{"formula": "Y2Sc2O", "sg": "P4/mmm", "case": "at 8 GPa", "xc": "MACE-MPA-0 (machine-learned potential)", "volume [Å³ per atom]": 20}
{"formula": "MnCoNi6", "sg": "Pmm2", "case": "+0.75% uniaxial strain along [001]", "xc": "SevenNet-l3i5 (machine-learned potential)", "volume [Å³ per atom]": 11}
{"formula": "ordered TlOCl0.5Br0.5", "sg": "Pmm2", "xc": "HSE06+D3", "volume [Å³ per atom]": 22}
{"formula": "Na2AuCoO4", "sg": "Pm", "xc": "PBEsol", "volume [Å³ per atom]": 14}